We ran optB88-vdW//r2SCAN+rVV10 on bis(1-dimethylamino-2-propoxo)nickel adsorbed on a full inhibitor layer of (dimethylamino)trimethylsilane (bound by SiMe3(NMe2) + H* → SiC3H9* + C2H7N; 0.7 per nm²) on methylated amorphous SiO₂ with 2.8 Si-CH₃/nm² and 1.4 OH/nm² (model of SiOCH) (surface cell area 1.45 nm²) (remark: not checked against measurements; one patch of a glass that a learned potential made; the slab may have a lower form) and found that its molecular E_ads, negative for exothermic adsorption is -1.20 eV.
When the reaction O-H* + GaCl3 → O-GaCl2* + HCl on OH-terminated amorphous HfO₂ (6.7 OH nm⁻²) (surface cell area 1.19 nm²) is calculated with rev-vdW-DF2//r2SCAN+rVV10 (remark: r2SCAN+rVV10 missed its lab check on barriers; a lower path may exist; one patch of a glass that a learned potential made; the products lie above the transition state; the saddle covers only an earlier part of the step), the transition-state level, with the zero of energy at the separated reactants is -0.91 eV.
We ran transition-state theory on rev-vdW-DF2//r2SCAN+rVV10 on the reaction Co(iPr-amd)2 → C16H33CoN4* + H* (by C-H scission, with the H going to the surface's N; Co(iPr-amd)2 = bis(N,N'-diisopropylacetamidinato)cobalt) on clean TiN(100) surface (1.78 nm² surface unit cell, gas-phase pressure of 10 Pa) (remark: this method missed its lab check on sticking probabilities; the adsorbed molecule has a nearly broken bond) and found that its Arrhenius parameter Ea for the rate constant from the adsorbed state at 250 °C is 0.99 eV, its decadic logarithm of the rate coefficient in s⁻¹ for reaction out of the adsorbed state at 250 °C is 1.9 and its log10 of forward reaction events per site per second at 250 °C, disregarding the reverse reaction is 1.4.
When tricarbonyl(trimethylenemethane)ruthenium adsorbed on a full inhibitor layer of butyltrihydroxysilane (bound by Si(nBu)(OH)3 → SiC4H11O3* + ½ H2; 5.4 per nm²), less one molecule per cell, on clean Cu(111) (1.48 nm² surface unit cell, gas-phase pressure of 10 Pa) is calculated with transition-state theory on optB88-vdW//r2SCAN+rVV10 (remark: not checked against measurements; the reference layer relaxed to a lower form; with estimated vibrations), the log10 θ_mol,eq (fractional, non-reactive) at 250 °C is -9.4.